Simulation summary

1. amorphous SixHf1−xO2 (x = 0.7)/GaAs heterojunction: DFT-r2SCAN (remark: a learned potential made the glass; this method failed its lab check) density of the dielectric 3.711 g cm⁻³, electronic contribution to the insulator's dielectric constant 2.463
2. amorphous Y0.8Ta0.2O1.7/SiGe3 heterojunction: DFT-r2SCAN (remark: a learned potential made the glass; this method failed its lab check) density of the dielectric 5.761 g cm⁻³, electronic contribution to the insulator's dielectric constant 3.906
3. amorphous Si0.9Al0.1N1.3/Ga2AsSb heterojunction: DFT-r2SCAN (remark: a learned potential made the glass; this method failed its lab check) density of the dielectric 2.785 g cm⁻³, electronic contribution to the insulator's dielectric constant 3.900
4. amorphous Mg0.5Si0.5O0.91N0.39/GaN heterojunction: DFT-r2SCAN (remark: a learned potential made the glass) density of the dielectric 2.717 g cm⁻³, electronic contribution to the insulator's dielectric constant 2.877